First-principles data

crystal; space group; system; functional; remark; result
tetragonal IrCoGe4; P4/mmm; (101) slab, film 13.3 angstroms in thickness; GGA-PBEsol; doubtful: the cells may differ in a second way, such as a distortion that only some of them made, so their differences needn't come from the stated change; specific surface energy 0.97 J/m2
In4GaB3Sb8; P3m1; -; MS-B86bl; doubtful: the cell isn't fully relaxed; volume per atom 27.6 Å3/atom